{"compound": "boron arsenide", "space_group": "F-43m", "system": "under uniaxial compression along [100], all other stress components relaxed", "method": "r²SCAN", "transverse strain perpendicular to the loading direction and to [010] at 12% compressive strain [%]": 3.4, "transverse strain perpendicular to the loading direction and to [010] at 14% compressive strain [%]": 4.2, "transverse strain perpendicular to the loading direction and to [010] at 16% compressive strain [%]": 5.1, "transverse strain perpendicular to the loading direction and to [010] at 18% compressive strain [%]": 6.0, "transverse strain perpendicular to the loading direction and to [010] at 20% compressive strain [%]": 7.0, "transverse strain perpendicular to the loading direction and to [010] at 22% compressive strain [%]": 8.1}
{"compound": "breaking of the Si-C bond by H2O attack on Si(OH)3-CH3 (a molecular model of low-k organosilicate) in aqueous media", "system": "no explicit water beyond the model, etchant concentration 1 mol·L⁻¹, direct mechanism, no adduct formed", "method": "ωB97M-V/SMD//B3LYP-D4", "remark": "this method missed its lab check; the change with temperature is unreliable", "Gibbs free energy barrier at 80 °C (largest rise from the reactants or any preceding minimum) [kJ/mol]": 216.7, "log10(k_Eyring/s⁻¹) per bond at 80 °C in pure water": -19.2, "Gibbs free energy barrier at 160 °C (largest rise from the reactants or any preceding minimum) [kJ/mol]": 225.7, "log10(k_Eyring/s⁻¹) per bond at 160 °C in pure water": -14.3}
{"compound": "single Bi atom adsorbed on Pt(111)", "method": "r2SCAN+rVV10", "remark": "this method missed its lab check on metal adatoms; the program warned about an electronic state", "Eb of the adatom relative to the free atom (negative = bound) [eV]": -4.617}
{"compound": "amorphous phase of In-Ga-Zn-O with 1:3:2 cation stoichiometry", "system": "Zn atom (bonded to 5 O; to 4 O without the defect; 3.75 Å from the defect) at interstitial H (charge -1; as H on metal; nearest metals Ga at 1.8 Å, Zn at 1.8 Å, Zn at 2.8 Å, In at 2.9 Å and Ga at 3.1 Å)", "method": "r²SCAN", "remark": "such values missed their lab check; a learned potential made the glass; usually not the lowest form at this charge", "C_Q (e²qQ/h) of ⁶⁷Zn [MHz]": 22.8, "quadrupolar asymmetry parameter ηQ": 0.15}
{"compound": "pristine (-111) facet of monoclinic-phase ZrO2", "system": "ordered monolayer of the thiol C12H23F3S (R-SH → RS* + H*, R = 12,12,12-trifluorododecyl, H* on a surface anion), grafting density 2.25 molecules/nm², 1 per simulation cell", "method": "optB88-vdW on rev-vdW-DF2 geometries", "remark": "this kind of calculation missed its lab check; such changes were mostly too negative", "work function shift ΔΦ on coating (vacuum-level step, excluding band bending) [eV]": -0.33}
{"compound": "the aqueous cleavage of the Hf-O bond of Hf(OH)3-OHf(OH)3 (a cluster model of HfO2) by HF", "system": "2 further explicit waters, etchant at 1 mol/L, a path on which the metal first binds the new group", "method": "ωB97M-V/SMD//B3LYP-D4", "remark": "this method missed its lab check; the metal has fewer neighbors than in many solids, so may react far more easily than its film; the metal may hold too few waters; ωB97M-V's barriers on metals are below measured ones; forms with a further bridge, which can be much lower, were left out", "gas-phase electronic component of the free-energy barrier at 25 °C [kJ/mol]": 82.6, "continuum solvation component of the Gibbs free energy barrier at 25 °C [kJ/mol]": -22.1, "ZPE part of the Gibbs barrier (25 °C) [kJ/mol]": -6.3, "thermal enthalpy correction to ΔG‡ (excluding ZPE) at 25 °C [kJ/mol]": -0.3, "−TΔS‡ at 25 °C [kJ/mol]": -0.3}
{"compound": "a-InGaZnO4 with 6.9 surface OH sites per nm²", "system": "band of the Ga-O stretch of OH bonded to Ga (the lower in wavenumber of 2 such; one mode per cell) at the reacting site before the step O-H* + Si(OEt)4 → O-Si(OEt)3* + EtOH, supercell cross-section 1.2 nm²", "method": "GGA-PBEsol", "remark": "not checked against measurements; one small patch, and a learned potential made the glass", "IR intensity per cell from the dynamic dipole normal to the surface [km/mol]": 25}
{"compound": "gas-phase reaction Al(CH3)2Cl + HBr → Al(CH3)BrCl + CH4", "method": "ωB97M-V//ωB97X-D3(BJ)", "κ_Eck at 100 °C for the highest-lying TS": 1.3, "κ_Eck at 200 °C for the highest-lying TS": 1.2, "κ_Eck at 300 °C for the highest-lying TS": 1.1, "κ_Eck at 400 °C for the highest-lying TS": 1.1}
{"compound": "amorphous phase of In-Ga-Zn-O with 3:1:1 cation stoichiometry", "system": "O atom (of a hydroxyl; neighbours In at 2.17 Å (which has 5 O), In at 2.37 Å (6 O), In at 2.55 Å (6 O); H at 0.993 Å; 0.99 Å from the defect) at interstitial H (charge +1; as a hydroxyl; nearest metals In at 2.4 Å, Zn at 2.6 Å, In at 2.6 Å, In at 2.9 Å and Ga at 3.0 Å), broadening width 1 eV, energies corrected to reproduce the experimental peak in ZnO", "method": "r2SCAN with a full core hole", "remark": "not checked against measurements; a learned potential made the glass", "oxygen K-edge photoabsorption cross section at peak 1 of 2 [Mb]": 1.29, "O K-edge XAS intensity at the top of peak 2 of 2 (as a cross section) [Mb]": 0.40}
{"compound": "amorphous In2O3", "system": "In atom (bonded to 5 O at 2.07 to 2.24 Å), defect-free, quenched sample 7", "method": "LAK on r2SCAN geometries", "remark": "such values missed their lab check, which had only other elements; a learned potential made the glass", "¹¹⁵In NQCC (C_Q) [MHz]": 187}
{"compound": "amorphous Ga-Zn-O with Ga:Zn = 2:1", "system": "O atom (bonded to 3 Ga; 3.88 Å from the defect) at an O vacancy (charge +2; the missing O was bonded to 2 Ga and 1 Zn; nearest metals Zn at 1.8 Å, Ga at 2.1 Å, Ga at 2.6 Å, Zn at 3.0 Å and Ga at 3.3 Å)", "method": "r²SCAN", "remark": "not checked against measurements; a learned potential made the glass; without the cell's charged background, about 0.2 eV higher per unit of positive charge; with the core hole its sign may differ", "initial-state ΔBE(O 1s) vs. the O mean in the defect-free film [eV]": 0.52, "initial-state contribution to the O 1s binding energy shift, referenced to the same atom with no defect present [eV]": 0.17}
{"compound": "Zr2Si", "space_group": "I4/mcm", "system": "randomly placed Zr vacancies, 6.2 per 100 lattice sites, or 9% of the Zr sites, begun with parallel moments", "method": "GGA-PBEsol", "remark": "from only one cell; not fully relaxed; relaxed without spin", "density ρ [g/cm3]": 5.77, "relative volume difference from the pristine crystal with the same number of sites (uncertain by 0.5 percentage points or more) [%]": -1.7}
{"compound": "reaction RuCp2* → Ru(cyclo[CCHCHCHCH])(Cp)* + H* on Al-terminated RuAl(100) precovered with 6.2 CH3 per nm²", "system": "cell cross-section 1.61 nm^2", "method": "optB88-vdW//rev-vdW-DF2", "remark": "the same calculation in rev-vdW-DF2 missed its lab check on clean surfaces' barriers", "reaction barrier measured from the adsorbed reactant [eV]": 1.56, "TS energy vs. gas-phase reactant [eV]": 0.75, "transition-state energy relative to that on the clean surface, both referenced to the gas phase [eV]": 0.38}
{"compound": "sinoite (disilicon dinitride oxide)", "system": "B_Si-P_Si, charge 0, C1 symmetry, local vibrational mode: the 2nd highest of 2, mostly of atoms other than the defect's P and B, in a phonon gap", "method": "RPBE at r2SCAN's lattice", "remark": "its lab check passed, but had no case like this", "mode frequency (harmonic) [cm-1]": 853}
{"compound": "interstitial H near the interface of amorphous Al2O3 on ZnO(11-20)", "system": "1.9 Å inside a-Al2O3 from interface 1, coordinated by 1 O (q = +1) or 1 Al (q = -1)", "method": "HSE06", "remark": "one site in one model; one charge is only metastable; this method missed its lab check; includes rebonding", "mass-weighted displacement ΔQ between charge states +1 and -1 [amu^½ Å]": 9.7}
{"compound": "4H-silicon carbide", "space_group": "P63mc", "system": "Zn_Si center, h configuration on the Si sublattice, M(q = +1) = 3 μ_B, M(q = 0) = 2 μ_B", "method": "HISS", "remark": "the spin is unsure", "mass-weighted displacement ΔQ between charge states +1 and 0 [amu^½ Å]": 1.21, "largest single-atom relaxation between charge states +1 and 0 [angstrom]": 0.12}